Simulation summary

We ran RPBE//rev-vdW-DF2 on the fragmentation of adsorbed TiBr4 into adsorbed TiBr3 and one bromine adatom on the Si-terminated (111) face of C54 TiSi2 precovered with hydrogen at an areal density of 17.6 atoms/nm² (lateral cell area: 1.36 nm²) (remark: the layer has a lower arrangement that the search missed; the surface itself rearranges; the search may have missed a lower arrangement of the layer; may include a further rebuilding of the surface; it binds differently on the clean surface) and found that its change in transition-state energy from the clean surface, with both energies relative to the gas is 0.86 eV.
We ran optB88-vdW//rev-vdW-DF2 on the reaction Ru(MeCp)2* → Ru(MeCp)* + (MeCp)* on Ru(0001) precovered with 7.5 NH per nm² (lateral cell area: 1.59 nm²) (remark: the same calculation in rev-vdW-DF2 missed its lab check on clean surfaces' barriers; the layer has a lower arrangement that the search missed; the clean surface was searched harder than the layer; DFT didn't follow the whole path; it binds differently on the clean surface; the clean surface's value is doubtful) and found that its change in transition-state energy from the clean surface, with both energies relative to the gas is 1.05 eV.
When the reaction SiH3N(CH3)2* → SiH2N(CH3)2* + H* on Si-terminated IrSi(011) (axes b < a < c) precovered with 7.6 Cl per nm² (lateral cell area: 1.57 nm²) is calculated with r2SCAN+rVV10//rev-vdW-DF2 (remark: the same calculation in rev-vdW-DF2 missed its lab check on clean surfaces' barriers; the layer rearranges into a higher form than its reference, and a lower one may exist; it binds differently on the clean surface; the clean surface's value is doubtful), the change in transition-state energy from the clean surface, with both energies relative to the gas is 1.62 eV.
When the reaction Si2Cl6* → 2 SiCl3* on Ni-terminated δ-Ni2Si(100) (axes b < a < c) precovered with 13.4 Si per nm² (lateral cell area: 1.05 nm²) is calculated with rev-vdW-DF2 (remark: this method missed its lab check on clean surfaces' barriers; a lower path, on which other bonds change too, may exist; only an estimate, as no saddle converged; it binds differently on the clean surface; the clean surface's value is doubtful), the change in transition-state energy from the clean surface, with both energies relative to the gas is 0.92 eV.